gas-phase reaction ZnMe(OEt) → ZnHMe + MeCHO by PBE0-D3(BJ) (remark: not checked against measurements) -> enthalpy of activation at 298 K (one step) 138.3 kJ mol⁻¹, single-step entropy of activation, ΔS‡, at 298 K and 1 bar -6 J/(mol K)
the gas-phase reaction SiH(NMe2)3 + NH3 → Si(NH2)(NMe2)3 + H2 by ωB97M-V//PBE0-D3(BJ) (remark: not checked against measurements; the barrier from the reactants' complex may be much higher) -> ΔH‡ (298 K), one step, relative to separated reactants 165.9 kJ mol⁻¹, GTS − ΣG(separated reactants) at 298 K and 1 bar, one step 214 kJ mol⁻¹, GTS − ΣG(separated reactants) at 500 K and 1 bar, one step 247 kJ mol⁻¹, GTS − ΣG(separated reactants) at 700 K and 1 bar, one step 278 kJ mol⁻¹
gas-phase silylation reaction Ga(C2H5)3 + SiH4 → Ga(C2H5)2(SiH3) + C2H6 by PBE0-D3(BJ)//ωB97X-D3(BJ) (remark: not checked against measurements) -> enthalpy barrier at 298 K with respect to the free reactants on the singlet potential energy surface 108.4 kJ mol⁻¹
the gas-phase reaction GeMe3(OMe) → GeHMe3 + HCHO by ωB97M(2)//PBE0-D3(BJ) (remark: not checked against measurements) -> enthalpy of activation at 298 K (one step) 272.3 kJ mol⁻¹
the gas-phase reaction Al(N(CH3)2)Cl2 → AlHCl2 + CH3NCH2 by PBE0-D3(BJ) (remark: the same calculation in ωB97M-V missed its lab check on main-group barriers; the saddle lies below the separated products) -> activation enthalpy at 298 K (one step) 158.8 kJ mol⁻¹, single-step activation entropy at 298 K and 1 bar 5 J/(mol K)
gas-phase SiH4 activation by IrCl(CO)3 through oxidative addition to yield IrH(SiH3)Cl(CO)3 by ωB97M-V//ωB97X-D3(BJ) (remark: this method missed its lab check on activation energies) -> enthalpy barrier at 298 K with respect to the free reactants on the singlet potential energy surface 13.4 kJ mol⁻¹
gas-phase reaction LaCp3 + HF → LaCp2F + CpH by PBE0-D3(BJ) (remark: not checked against measurements; the saddle lies below the separated products; the reactants first form a complex; the barrier from the reactants' complex may be much higher) -> ΔH‡ (298 K), one step, relative to separated reactants -22.1 kJ mol⁻¹, ΔS_act at 298 K, 1 bar (one step, reactants at infinite separation) -128 J/(mol K)
gas-phase reaction Fe(iPr-amd)3 + H2O → Fe(OH)(iPr-amd)2 + HiPr-amd, iPr-amd: N,N'-diisopropylacetamidinato by r²SCAN-D4//PBE0-D3(BJ) (remark: not checked against measurements; a ground state's spin is unsure; the barrier from the reactants' complex may be much higher) -> ΔH‡ (298 K), one step, relative to separated reactants 8.8 kJ mol⁻¹
gas-phase silylation reaction AlF3 + Si2H6 → Al(SiH3)F2 + SiH3F by PBE0-D3(BJ)//ωB97X-D3(BJ) (remark: not checked against measurements) -> enthalpy barrier at 298 K with respect to the free reactants on the singlet potential energy surface 62.8 kJ mol⁻¹
ligand exchange between NbI5 and SiH3N(CH3)2 to give Nb(N(CH3)2)I4 and SiH3I in the gas phase by PW6B95-D3(BJ)//ωB97X-D3(BJ) (remark: not checked against measurements) -> enthalpy barrier at 298 K with respect to the free reactants on the singlet potential energy surface 30.4 kJ mol⁻¹
the gas-phase silylation CuCl + Si2Cl6 → Cu(SiCl3) + SiCl4 by ωB97M-V//ωB97X-D3(BJ) (remark: not checked against measurements) -> enthalpy barrier at 298 K with respect to the free reactants on the singlet potential energy surface -0.7 kJ mol⁻¹
homogeneous gas reaction MoO2F2 + SiH2Cl2 → MoO(SiH2ClO)ClF2 (addition route) by CCSD(T)//ωB97X-D3(BJ) (remark: not checked against measurements; its basis overbinds saddles with such heavy atoms, so the barrier is probably too low) -> enthalpy barrier at 298 K with respect to the free reactants on the singlet potential energy surface 61.7 kJ mol⁻¹
reaction of Zn(C2H5)2 with HI to form Zn(C2H5)I and C2H6 in the gas phase by ωB97M-V//ωB97X-D3(BJ) (remark: this method missed its lab check on activation energies) -> enthalpy barrier at 298 K with respect to the free reactants on the singlet potential energy surface 21.7 kJ mol⁻¹
gas-phase abstraction pathway from BCl3 + SiH3 to BCl2 + SiH3Cl by PBE0-D3(BJ)//ωB97X-D3(BJ) (remark: the same calculation in ωB97M-V missed its lab check on activation energies; the saddle lies below the separated products) -> activation enthalpy at 298 K relative to the separated reactants on the doublet surface 34.6 kJ mol⁻¹
gas-phase reaction Hf(vinyl)(NMe2)3 → HfH(NMe2)3 + C2H2 by CCSD(T)//PBE0-D3(BJ) (remark: not checked against measurements) -> enthalpy of activation at 298 K (one step) 195.6 kJ mol⁻¹
gas-phase reaction Ru(EtCp)(dmpd) + H2 → Ru(dmpd)H + EtCpH, dmpd: 2,4-dimethylpentadienyl by PBE0-D3(BJ) (remark: not checked against measurements; the saddle lies below the separated products; oxidative addition wasn't searched) -> ΔH‡ (298 K), one step, relative to separated reactants 181.2 kJ mol⁻¹, ΔS_act at 298 K, 1 bar (one step, reactants at infinite separation) -114 J/(mol K)